DFT results

Within GLLB-SC, GeSi3C4 [P3m1] is found to have a calculated electronic band gap of 3.3 eV.
Within GW (G0W0@PBE), hafnium tin platinum sulfide (Hf<sub>2</sub>SnPtS<sub>8</sub>) [P2/m] (-2.4% strain applied along the [100] axis) is found to have a calculated electronic band gap of 1.4 eV.
Within LDA, In<sub>2</sub>GaAl<sub>3</sub>P<sub>3</sub>As<sub>3</sub> [Cm] is found to have a calculated electronic band gap of 1.1 eV.
YInN2 [P4/nmm] (+1.6% uniaxial strain along [110], other dimensions held) was studied in HSE06@PBE, where its calculated electronic band gap equals 1.6 eV.
Within SCAN, Te<sub>2</sub>Se<sub>7</sub> [P1] is found to have a calculated electronic band gap of 0.4 eV.
Within HSE06@PBE, BaSrHf2O6 [P4/mmm] (+3% biaxial strain in the (001) plane, other dimensions held) is found to have a calculated electronic band gap of 5.2 eV.
SiSn [Fmmm] (-3.6% biaxial strain in the (010) plane) was studied in HSE06, where its calculated electronic band gap equals 0.0 eV.
As measured, MgO (Fm-3m) has a band gap of 7.8 eV (magnesia). magnesium oxide (MgO) was studied in HSE06@PBE, where its calculated electronic band gap equals 6.2 eV.